Computed values

Q: What does one-shot HSE06 on r2SCAN+rVV10 orbitals and geometries give for an unsupported 8-cation-layer (011) slab cleaved from ferroelectric o-HfO$_{2}$ (Pca21) (polar axis along c, 3 H$_{2}$O adsorbed on each surface and 1 H⁺ transferred from the positive to the negative surface per 37 Å² cell) (remark: not checked against measurements; some molecules are loosely bound and turn easily; sensitive to the arrangement of H; the k-mesh can miss a band edge)?
A: The electron affinity from the bulk CBM at the positive polar surface is 1.03 eV and the electron affinity from the bulk CBM at the negative polar surface is 1.11 eV.